Simulation summary

crystal, symmetry, theory, modulus of elasticity in shear [GPa], Young's modulus of elasticity [GPa]
Mo4Co4Si7, I4/mmm, DFT (r2SCAN), 126.1, 322